Calculated properties

Calculations on Cu2(NH3)4SO4 (P-421c, no. 114) (element: O, hole: whole) with HSE06, with a whole hole yield a HSE06 O K-edge energy at the first inflection point of 535.1 eV, a HSE06 position of the first O K-edge XANES peak of 536.1 eV, a HSE06 absorption cross section at the first O K-edge peak of 2.255 Mb and a position of the most intense feature in the oxygen K-edge spectrum with the HSE06 hybrid functional of 536.1 eV.